DFT results

amorphous InGaZnO4, O atom (bonded to 1 In and 2 Zn; 3.82 Å from the defect) at interstitial H (charge -1; as a hydroxyl; nearest metals Ga at 2.4 Å, Ga at 2.4 Å, Zn at 2.6 Å, Zn at 3.1 Å and Zn at 3.1 Å) by r²SCAN (remark: such values missed their lab check; a learned potential made the glass; metals trap two of the electrons, and in HSE06 such forms are almost never as stable as charge +1; includes a lasting rearrangement of the glass) => NQCC C_Q for ¹⁷O 3.06 MHz, asymmetry parameter η of the electric field gradient tensor 0.30